At the r2SCAN level, RbIrO3 (P63/mmc) shows a ρ_calc of 6.54 g/cm³, a signed distance to the hull of all other phases (positive above) of 11 meV per atom and a cohesive energy of 4.44 eV per atom.

At the r2SCAN level, orthorhombic ZnHfN2 (Pna21) shows a ρ_calc of 8.44 g/cm³, a signed distance to the hull of all other phases (positive above) of 56 meV per atom and a cohesive energy of 5.47 eV per atom.

According to r2SCAN, rhombohedral Ti2CN (R-3m) has a ρ_calc of 5.16 g/cm³, a signed distance to the hull of all other phases (positive above) of 8 meV per atom, a cohesive energy of 6.94 eV per atom and an electronic density of states at the Fermi level N(EF) of 0.33 per eV per atom.

At the r2SCAN level, tetragonal Sr2Nb2O5N (P4/nbm) shows a ρ_calc of 5.79 g/cm³, a signed distance to the hull of all other phases (positive above) of 5 meV per atom, a cohesive energy of 6.39 eV per atom and an electronic density of states at the Fermi level N(EF) of 0.21 per eV per atom.